Calculated properties

* KHg2 (Imma): DFT-r2SCAN K 3p orbital occupancy per atom 6.0, occupied K 3p band centre relative to EF -15.42 eV, Hg 5d orbital occupancy per atom 10, occupied Hg 5d band centre relative to EF -7.50 eV
* Y4CoGe8 (Pmm2): DFT-r2SCAN mean Bader charge on yttrium atoms 1.66 e, mean Bader charge on cobalt atoms -0.57 e, mean Bader charge on germanium atoms -0.76 e